crystal & symmetry & method & result \\
\hline
BaMnMo$_2$O$_8$ & R$\bar{3}$ & r²SCAN+U & first-neighbor distance r(Mo–O) 1.76 angstrom; first-neighbor distance r(Mn–O) 2.16 angstrom; first-neighbor distance r(Ba–O) 3.03 angstrom \\
La$_3$AuSiSe$_7$ & P6$_3$ & r²SCAN+rVV10 & V/N 25.7 Å3/atom \\
ZnGa$_6$Sn$_2$ & C2/m & r²SCAN & interband ε$_2$ at 0.5 eV 156; interband ε$_2$ at 0.75 eV 95; interband ε$_2$ at 1 eV 64; interband ε$_2$ at 1.25 eV 52; interband ε$_2$ at 1.5 eV 41; interband ε$_2$ at 2 eV 26 \\
Rb$_7$RhO$_6$ & Ibam & r²SCAN & net spin moment 0.00 Bohr magnetons per atom \\
Ga$_5$Sn$_2$ & C2/m & r²SCAN & heat of formation 0.11 eV/atom \\
W$_6$AlSi & Pm$\bar{3}$ & r²SCAN & density of electronic states at ε$_F$ 0.43 per eV per atom \\
CeMn2Al10 & Cmcm & r²SCAN & heat of formation -0.30 eV/atom \\
BaPd$_4$Si$_2$ & P4$_2$/mnm & r²SCAN & ħω_p 3.81 eV; root mean square (RMS) electron velocity on the Fermi surface 3.87 ×10⁵ m/s; product of electrical resistivity ρ and carrier mean free path λ 14.9 ×10⁻¹⁶ Ω m²; smallest principal plasma frequency 3.36 eV; ω$_p$,max 4.58 eV; ρ$_{0λ}$ along the best axis 12.6 ×10⁻¹⁶ Ω m² \\